Calculated properties

According to r2SCAN+rVV10, a surface O atom (bonded to 2 Al, and to Mo of the adsorbate; level with the adsorbate-free surface's top heavy atom; one of 3 alike) beside the adsorbed product of the step O-H* + (O)2MoF4* → (O)3MoF3* + HF (earlier: MoF6 binds at O-H and loses F as HF, then the grafted group loses F as HF to another O-H) on hydroxylated α-Al₂O₃(0001) slab carrying 15.3 bridging OH groups per square nanometer of surface (coverage 0.73 per nm²) (remark: the product may have lower forms) has a shortest O–Al bond length of 1.88 angstrom, a longest O–Al bond of 2.05 angstrom and a distance from surface O to the bonded Mo atom of the adsorbate of 1.83 angstrom.